Computed values

Nd2CN2O2 in P-3m1, No. 164 by PBEsol+SOC (remark: doubtful: the gap is so narrow that the bands may be crossed or inverted) -> calculated electronic band gap 0.03 eV